Computed values

CdMg2Te5Zn2 in I-4m2 was studied in HSEsol, where its bulk modulus B0 equals 45 GPa.